DFT results

Formula & Symmetry & Functional & Result \\
\hline
La2RhAl4Ge2 & I4/mmm & DFT (r2SCAN) & calculated band gap 0.00 eV \\
Sn5Ge4Si3 & Cm & OFR2 & DOS within ~0.4 eV of E_F 0.140 states/eV per atom \\